First-principles data

amorphous InGaZnO4 (a-InGaZnO4), In atom (neighbours O at 2.13, 2.17, 2.20 and 2.32 Å; nearest metal Zn at 2.97 Å; 2.26 Å from the defect) with the most spin in its sphere at an O vacancy (charge +1; the missing O was bonded to 2 In, 1 Ga and 1 Zn; nearest metals Zn at 2.2 Å, In at 2.3 Å, In at 2.3 Å, Ga at 2.5 Å and Zn at 3.3 Å) | r²SCAN (remark: not checked against measurements; a learned potential made the glass; the structure isn't a minimum in HSE06; it may ionize in a larger cell; this method's Ga and In couplings were 30 to 70% too small in two measured radicals; the isotropic part lacks core polarization; this form is never the stable one in HSE06) | Fermi contact term for ¹¹⁵In: 4638 MHz | ¹¹⁵In HFCC (smallest-magnitude principal component): 4562 MHz | middle eigenvalue of the In-115 hyperfine matrix (ordered by magnitude): 4565 MHz | principal value of A(¹¹⁵In) with the largest magnitude: 4787 MHz